Task: estimate the DFT-PBE result for HfMoN2 in P-6m2.
Answer: volume 11.1 Å³ per atom

Task: estimate the MACE-MPA-0 (machine-learned potential) result for LaIr3 in R-3m (+3% axial strain in the [1-100] direction).
Answer: volume 19.1 Å³ per atom